Relaxed structures from a DFT study of CH2 adsorbed on Si-terminated IrSi(011) (axes b < a < c) precovered with 7.6 Si per nm²

They can include metastable forms and reference structures, such as a clean host or a free molecule. Learned potentials proposed many of the starting structures, and made any amorphous part.

A slab (CH2Ir48Si60), relaxed in rev-vdW-DF2 with the first 48 atoms held:
111
Lattice="13.176 0 0 -5.5698 11.9409 0 0 0 25" pbc="T T F"
Si 6.923 2.416 6
Si -0.296 2.818 6
Si 2.237 5.401 6
Si 8.194 5.803 6
Si -2.449 8.386 6
Si 3.507 8.788 6
Si 6.04 11.371 6
Si -1.179 11.774 6
Ir 0.398 0.6 6.788
Ir 4.62 2.107 6.788
Ir 8.888 3.585 6.788
Ir -0.066 5.092 6.788
Ir 4.201 6.571 6.788
Ir 8.423 8.078 6.788
Ir -0.485 9.556 6.788
Ir 3.737 11.063 6.788
Ir 6.696 0.194 7.05
Ir 10.963 1.672 7.05
Ir 2.009 3.179 7.05
Ir 6.277 4.657 7.05
Ir -2.677 6.164 7.05
Ir 1.59 7.643 7.05
Ir 5.812 9.15 7.05
Ir -3.096 10.628 7.05
Si 2.703 0.961 7.837
Si 8.66 1.364 7.837
Si 11.193 3.947 7.837
Si 3.973 4.349 7.837
Si 6.506 6.932 7.837
Si -0.713 7.334 7.837
Si 1.82 9.917 7.837
Si 7.777 10.319 7.837
Si 12.434 0.724 8.916
Si 5.215 1.126 8.916
Si 7.747 3.709 8.916
Si 0.528 4.111 8.916
Si 3.061 6.694 8.916
Si 9.018 7.096 8.916
Si -1.625 9.68 8.916
Si 4.331 10.082 8.916
Ir 10.131 0.415 9.704
Ir 1.222 1.894 9.704
Ir 5.444 3.401 9.704
Ir 9.712 4.879 9.704
Ir 0.758 6.386 9.704
Ir 5.025 7.864 9.704
Ir -3.929 9.371 9.704
Ir 0.339 10.849 9.704
Ir 7.53 1.502 9.996
Ir -1.373 2.992 10.034
Ir 2.85 4.511 9.971
Ir 7.119 5.976 10.03
Ir -1.839 7.484 9.986
Ir 2.43 8.958 10.012
Ir 6.654 10.474 9.973
Ir 3.315 0.02 10.061
Si 3.51 2.322 10.731
Si 9.526 2.65 10.712
Si 4.844 5.637 10.718
Si 0.149 8.621 10.68
Si -4.542 11.613 10.72
Si -1.179 5.285 10.768
Si 7.316 8.271 10.757
Si 2.646 11.242 10.763
Si 0.09 2.037 11.822
Si 6.041 2.502 11.837
Si 8.598 5.041 11.817
Si 1.355 5.484 11.833
Si 3.917 8.014 11.816
Si -3.326 8.482 11.839
Si -0.797 11.022 11.826
Si 5.173 11.489 11.843
Ir 2.062 3.248 12.605
Ir 5.882 9.224 12.631
Ir 6.744 0.225 12.733
Ir -2.611 6.269 12.682
Ir 8.326 2.726 12.791
Ir 3.659 5.716 12.807
Ir -0.99 8.716 12.814
Ir 7.454 11.695 12.82
Ir 4.099 1.274 12.891
Ir 11.011 1.75 12.902
Ir -0.573 4.265 12.932
Ir 6.334 4.722 12.887
Ir 7.915 7.24 12.927
Ir 1.664 7.676 12.879
Ir 3.289 10.257 12.947
Ir -3.052 10.678 12.879
Si 0.985 9.909 13.356
Si 1.79 1.016 13.602
Si 10.275 4.002 13.576
Si 5.593 6.989 13.594
Si 4.441 3.505 13.737
Si -0.27 6.49 13.748
Si 9.114 0.55 13.772
Si 8.242 9.459 13.762
Si 5.437 0.532 14.712
Si 0.738 3.193 14.694
Si 7.684 4.047 14.749
Si 9.192 6.188 14.716
Si 4.56 9.161 14.721
Si -1.897 9.824 14.735
Si 12.268 1.012 14.813
Si 2.91 6.964 14.811
Si 2.801 4.458 15.045
Si 6.62 10.441 15.071
Si 7.555 1.618 15.181
Si -1.915 7.402 15.165
C -0.863 11.048 15.796
H -0.094 10.529 16.395
H -1.555 11.534 16.508

A slab (CH2Ir48Si60), relaxed in rev-vdW-DF2 with the first 48 atoms held:
111
Lattice="13.176 0 0 -5.5698 11.9409 0 0 0 25" pbc="T T F"
Si 6.923 2.416 6
Si -0.296 2.818 6
Si 2.237 5.401 6
Si 8.194 5.803 6
Si -2.449 8.386 6
Si 3.507 8.788 6
Si 6.04 11.371 6
Si -1.179 11.774 6
Ir 0.398 0.6 6.788
Ir 4.62 2.107 6.788
Ir 8.888 3.585 6.788
Ir -0.066 5.092 6.788
Ir 4.201 6.571 6.788
Ir 8.423 8.078 6.788
Ir -0.485 9.556 6.788
Ir 3.737 11.063 6.788
Ir 6.696 0.194 7.05
Ir 10.963 1.672 7.05
Ir 2.009 3.179 7.05
Ir 6.277 4.657 7.05
Ir -2.677 6.164 7.05
Ir 1.59 7.643 7.05
Ir 5.812 9.15 7.05
Ir -3.096 10.628 7.05
Si 2.703 0.961 7.837
Si 8.66 1.364 7.837
Si 11.193 3.947 7.837
Si 3.973 4.349 7.837
Si 6.506 6.932 7.837
Si -0.713 7.334 7.837
Si 1.82 9.917 7.837
Si 7.777 10.319 7.837
Si 12.434 0.724 8.916
Si 5.215 1.126 8.916
Si 7.747 3.709 8.916
Si 0.528 4.111 8.916
Si 3.061 6.694 8.916
Si 9.018 7.096 8.916
Si -1.625 9.68 8.916
Si 4.331 10.082 8.916
Ir 10.131 0.415 9.704
Ir 1.222 1.894 9.704
Ir 5.444 3.401 9.704
Ir 9.712 4.879 9.704
Ir 0.758 6.386 9.704
Ir 5.025 7.864 9.704
Ir -3.929 9.371 9.704
Ir 0.339 10.849 9.704
Ir -1.837 7.494 9.931
Ir 7.53 1.513 9.973
Ir -1.383 2.975 10.021
Ir 2.849 4.508 9.955
Ir 7.104 5.968 10.033
Ir 2.419 8.95 10.023
Ir 6.65 10.473 9.957
Ir -2.264 11.939 10.04
Si 3.516 2.304 10.709
Si 9.513 2.635 10.728
Si -1.147 5.274 10.696
Si 4.824 5.631 10.735
Si 7.325 8.271 10.728
Si 0.136 8.605 10.729
Si 2.634 11.248 10.738
Si -4.54 11.592 10.73
Si 0.054 1.992 11.805
Si 6.027 2.494 11.835
Si 8.507 4.962 11.803
Si 1.336 5.478 11.834
Si 3.865 7.976 11.814
Si -3.342 8.471 11.839
Si -0.821 10.954 11.802
Si 5.144 11.451 11.834
Ir -2.654 6.152 12.395
Ir 2.046 3.216 12.536
Ir 6.725 0.22 12.606
Ir 5.861 9.19 12.556
Ir 4.083 1.244 12.847
Ir 8.297 2.725 12.826
Ir 3.614 5.727 12.831
Ir 7.431 11.681 12.823
Ir 10.969 1.711 12.879
Ir -0.6 4.21 12.868
Ir 6.27 4.702 12.898
Ir 7.902 7.193 12.866
Ir 1.584 7.677 12.887
Ir -1.094 8.65 12.863
Ir 3.215 10.184 12.888
Ir -3.054 10.673 12.958
Si 1.761 1.008 13.589
Si 10.261 4.014 13.573
Si 5.581 6.983 13.601
Si 0.898 9.939 13.553
Si 9.082 0.476 13.731
Si 4.395 3.457 13.731
Si -0.312 6.427 13.743
Si 8.235 9.414 13.762
Si 0.702 3.138 14.633
Si 9.318 6.152 14.583
Si 5.418 0.334 14.662
Si 4.522 9.112 14.654
Si -1.519 10.177 14.709
Si 12.186 0.993 14.822
Si 7.575 4.038 14.808
Si 2.802 6.962 14.838
Si 2.728 4.432 14.978
Si 6.55 10.4 14.983
Si 7.521 1.513 15.106
Si -1.897 7.405 15.094
C -1.787 9.001 16.169
H -2.705 9.186 16.745
H -0.924 8.973 16.854

A slab (CH2Ir48Si60), relaxed in rev-vdW-DF2 with the first 48 atoms held:
111
Lattice="13.176 0 0 -5.5698 11.9409 0 0 0 25" pbc="T T F"
Si 6.923 2.416 6
Si -0.296 2.818 6
Si 2.237 5.401 6
Si 8.194 5.803 6
Si -2.449 8.386 6
Si 3.507 8.788 6
Si 6.04 11.371 6
Si -1.179 11.774 6
Ir 0.398 0.6 6.788
Ir 4.62 2.107 6.788
Ir 8.888 3.585 6.788
Ir -0.066 5.092 6.788
Ir 4.201 6.571 6.788
Ir 8.423 8.078 6.788
Ir -0.485 9.556 6.788
Ir 3.737 11.063 6.788
Ir 6.696 0.194 7.05
Ir 10.963 1.672 7.05
Ir 2.009 3.179 7.05
Ir 6.277 4.657 7.05
Ir -2.677 6.164 7.05
Ir 1.59 7.643 7.05
Ir 5.812 9.15 7.05
Ir -3.096 10.628 7.05
Si 2.703 0.961 7.837
Si 8.66 1.364 7.837
Si 11.193 3.947 7.837
Si 3.973 4.349 7.837
Si 6.506 6.932 7.837
Si -0.713 7.334 7.837
Si 1.82 9.917 7.837
Si 7.777 10.319 7.837
Si 12.434 0.724 8.916
Si 5.215 1.126 8.916
Si 7.747 3.709 8.916
Si 0.528 4.111 8.916
Si 3.061 6.694 8.916
Si 9.018 7.096 8.916
Si -1.625 9.68 8.916
Si 4.331 10.082 8.916
Ir 10.131 0.415 9.704
Ir 1.222 1.894 9.704
Ir 5.444 3.401 9.704
Ir 9.712 4.879 9.704
Ir 0.758 6.386 9.704
Ir 5.025 7.864 9.704
Ir -3.929 9.371 9.704
Ir 0.339 10.849 9.704
Ir 7.536 1.518 9.955
Ir -1.375 2.983 10.029
Ir 2.848 4.495 9.97
Ir 7.103 5.965 10.019
Ir -1.84 7.49 9.951
Ir 2.426 8.954 10.027
Ir 6.653 10.476 9.957
Ir -2.263 11.939 10.026
Si 3.509 2.298 10.736
Si 9.521 2.641 10.716
Si -1.163 5.288 10.708
Si 7.325 8.263 10.727
Si 0.142 8.614 10.72
Si 2.643 11.251 10.722
Si -4.54 11.596 10.724
Si 4.822 5.623 10.767
Si 0.086 2.01 11.813
Si 6.03 2.489 11.826
Si 8.547 4.987 11.802
Si 1.361 5.453 11.828
Si 3.873 7.964 11.817
Si -3.344 8.464 11.833
Si -0.824 10.948 11.809
Si 5.148 11.448 11.83
Ir 6.746 0.225 12.537
Ir -2.63 6.199 12.533
Ir 5.868 9.193 12.543
Ir 2.08 3.233 12.653
Ir 8.312 2.721 12.806
Ir -0.611 4.184 12.841
Ir 1.594 7.665 12.836
Ir -1.058 8.695 12.822
Ir 7.441 11.695 12.827
Ir 4.105 1.218 12.857
Ir 10.972 1.696 12.879
Ir 6.298 4.695 12.859
Ir 3.628 5.717 12.914
Ir 7.897 7.197 12.878
Ir 3.208 10.171 12.865
Ir -3.083 10.66 12.893
Si 1.789 0.997 13.563
Si 10.261 3.984 13.579
Si 5.589 6.985 13.613
Si 0.896 9.954 13.59
Si 9.092 0.456 13.725
Si -0.277 6.416 13.711
Si 8.21 9.42 13.737
Si 4.458 3.432 13.755
Si 5.421 0.153 14.628
Si 9.222 6.127 14.634
Si 4.533 9.129 14.637
Si 0.592 3.195 14.679
Si 12.189 0.991 14.822
Si 7.545 3.985 14.792
Si 2.751 7.061 14.846
Si -1.843 9.945 14.828
Si 7.446 1.454 14.988
Si 2.514 4.579 14.969
Si -1.919 7.409 14.985
Si 6.553 10.415 14.992
C 4.023 3.622 15.599
H 3.809 2.691 16.14
H 4.736 4.252 16.15
